Simulation summary

PBEsol gives CaZn3O4 (space group Cm) a calculated band gap of 1.30 eV.